Simulation summary

hybrid DFT (HSE06) predicts that Ru on Ti's site in rutile TiO2 [P42/mnm] has a lowest stable charge of -2 e.

DD-RSH-CAM predicts that Be on W's site in 2H-WSe2 [P63/mmc] (remark: a charge may not be stable; a lower state may be missing; a further charge may be stable) has a lowest stable charge of -2 e.

hybrid DFT (HSE06) gives a tin atom occupying an arsenic lattice site in In$_3$AlAs$_4$ [P$\bar{4}$3m] (ordered alloy) (remark: not checked against measurements) a lowest stable charge of -1 e.

DD-RSH-CAM gives gold at an interstitial site in GeSi$_3$ [P$\bar{4}$m2] (ordered alloy) (remark: a lower state may be missing; a charge may not be stable; this method missed its lab check) a lowest stable charge of -1 e.

DD-RSH-CAM gives cobalt at an interstitial site in zinc-blende boron nitride (remark: a lower state may be missing; this method missed its lab check) a lowest stable charge of -1 e.

DD-RSH-CAM gives argon at an interstitial site in rock-salt magnesium oxide (remark: the carriers may be the host's own; a lower state may be missing; a further charge may be stable; this method missed its lab check) a lowest stable charge of 0.00 e.

DD-RSH-CAM gives Cu on W's site in 2H-WS2 [P63/mmc] (remark: a lower state may be missing; this method missed its lab check) a lowest stable charge of -2 e.

r²SCAN+rVV10 with HSE06 band edges gives arsenic at an interstitial site in 2H-molybdenum disulfide [P6$_3$/mmc] (remark: a lower state may be missing; a further charge may be stable) a lowest stable charge of -1 e.

r²SCAN with HSE06 band edges gives a potassium atom occupying a gallium lattice site in monoclinic gallium oxide (4i lattice site, nearest-neighbour shell of 6 O atoms, mean separation 2.00 Å) (remark: a lower state may be missing; a further charge may be stable) a lowest stable charge of -2 e.

r²SCAN with HSE06 band edges predicts that an iridium atom occupying a hafnium lattice site in monoclinic hafnium oxide has a lowest stable charge of -3 e.

hybrid DFT (HSE06) predicts that a rhodium atom occupying a zirconium lattice site in monoclinic zirconia has a lowest stable charge of -3 e.